r2SCAN+rVV10 gives (C4H4N2)(C2I2F4) (P-1, no. 2) an energy separation ΔE to the next valence band of 0.08 eV.
DFT-r2SCAN predicts that Y4Ni3C5 (C2/m, no. 12) has a calculated electronic band gap of 0.00 eV.
r2SCAN+rVV10 gives MgBr2·6H2O (C2/m, no. 12) an average atomic basin volume of magnesium from Bader analysis of 4.6 Å³, an average atomic basin volume of oxygen from Bader analysis of 18.8 Å³, an average atomic basin volume of hydrogen from Bader analysis of 2.3 Å³ and an average atomic basin volume of bromine from Bader analysis of 37.8 Å³.
r2SCAN+rVV10 gives La6SbSe3S2 (C2/m, no. 12) a DOS at the Fermi level of 0.53 per eV per atom.
DFT-r2SCAN predicts that Sr3PtGa3Ge2 (P-62m, no. 189) has a N(EF) with SOC of 0.35 per eV per atom.
r2SCAN+U predicts that NaCeTiO4 (P4/nmm, no. 129) has an absolute value of the nuclear quadrupole coupling constant of titanium of 14.1 MHz and a highest nuclear quadrupole resonance frequency of titanium of 3.02 MHz.
r2SCAN+U gives TlPuO(AsO4) (C2/c, no. 15) an E_form of -2.15 eV per atom.
DFT-r2SCAN gives SrNi3 (R-3m, no. 166) an energy width ΔE of the hyperbolic window of 0.19 eV and a mean imaginary part of the interband dielectric function from 800 to 2500 nm of 26.
r2SCAN+rVV10 predicts that Sr6PN (C2/m, no. 12) has a mean atoms-in-molecules (AIM) charge on P of -2.18 e and a mean atoms-in-molecules (AIM) charge on N of -2.08 e.
DFT-HSE06 gives Ce4NbO10 (R-3m, no. 166) a calculated energy gap for one spin direction of 3.04 eV.
DFT-r2SCAN predicts that Au4InP10 (R3m, no. 160) has an unscreened Drude plasma energy of 2.02 eV, a lowest unscreened intraband plasma energy over electric-field directions of 1.24 eV, a solar absorptance of an opaque sample of 62 %, a luminous transmittance of a 10 nm thick film of 34 % and a mean imaginary part of the interband dielectric function from 800 to 2500 nm of 5.4.
DFT-r2SCAN gives CaY3Au2 (Pmc21) an energy width ΔE of the hyperbolic window of 0.00 eV and a mean imaginary part of the interband dielectric function from 800 to 2500 nm of 27.